[r2SCAN meta-GGA] Ag3Mg2Y3 [Immm]: Y 4d orbital occupancy per atom = 2.2, centroid of the occupied Y 4d PDOS (EF = 0) = -1.81 eV, Ag 4d orbital occupancy per atom = 9.8, centroid of the occupied Ag 4d PDOS (EF = 0) = -5.27 eV